Calculated properties

| compound | symmetry | theory | energy of formation [eV/atom] |
|---|---|---|---|
| CaBSbO$_5$ | P3$_1$21 | DFT (PBEsol) | -2.14 |